First-principles data

formula & space group & method & result \\
\hline
GdSr$_{2}$O$_{4}$ & Pbam, No. 55 & DFT (r2SCAN) & density of states at the Fermi level 0.31 per eV per atom \\
LaCoIn5 & P4/mmm & DFT (r2SCAN) & formation energy from the elements -0.33 eV/atom \\